First-principles data

- CaAgPO4 (space group Cmcm): r²SCAN formation enthalpy -2.40 eV/atom
- BaCr2O4 (space group Pmmn): HSE06, on the structure from r2SCAN+U high-frequency dielectric constant (HSE06) 4.06
- LaZr9O20 (space group P1): HSE06, on the structure from r2SCAN clamped-ion dielectric permittivity ε(∞) 4.83
- zinc-blende AlSb, temperature: 600: r2SCAN+rVV10 largest principal value of the r2SCAN BTE lattice thermal conductivity tensor at 600 K 22.84 W/m-K, average LTC at 600 K excluding isotope scattering, from r2SCAN Boltzmann transport calculations 23.18 W/m-K, four-phonon scattering rate of heat-carrying phonons normalized to their total rate at 600 K (Boltzmann equation, r2SCAN functional) 32.7 %, cutoff MFP giving half of the total lattice thermal conductivity at 600 K by the BTE with the r2SCAN meta-GGA 140.2 nm, lattice contribution to the thermal conductivity along a at 600 K (Boltzmann transport, r2SCAN functional) 22.84 W/m-K, lattice contribution to the thermal conductivity along b at 600 K (Boltzmann transport, r2SCAN meta-GGA) 22.84 W/m-K
- Ag2Al2Te3S (space group C2): r2SCAN+rVV10 shear elastic modulus 17 GPa, modulus of elasticity 46 GPa
- orthorhombic SmCrO3: r2SCAN+U r2SCAN+U BTE phonon MFP at 50% thermal conductivity accumulation at room temperature 99.6 nm, Γ_4ph/Γ_total of heat-carrying phonons at room temperature (r2SCAN+U, BTE) 4.9 %
- Sc3Cu4Ge4 (space group Immm): r²SCAN average volume per atom 15.7 Å3/atom
- CuSnON (space group Pmc21), (110) surface: r²SCAN E_vac − E_F 5.40 eV
- Bi3OTe3 (0001) surface (space group P63/m): r2SCAN+rVV10 surface energy 0.32 J/m^2
- LuIr2 (space group Fd-3m): r²SCAN formation enthalpy -0.88 eV/atom
- Ta7(P2O7)8 (010) surface (space group P-1): r²SCAN surface energy 0.72 J/m^2
- FeIrO4 (space group I41md): r²SCAN net spin moment 0.00 μB per atom
- HfMo2B2 (space group P4/mbm): r²SCAN net spin moment 0.00 μB per atom
- sulvanite-type Cu3VSe4: an optimally tuned hybrid with spin-orbit coupling theoretical E_gap 1.80 eV
- Cu4CdZnSn2S8 (space group P-42m), (001) surface: r²SCAN surface energy 0.37 J/m^2
- KBaPSe4 (space group Pnma): r2SCAN+rVV10 shear elastic modulus 9 GPa, modulus of elasticity 23 GPa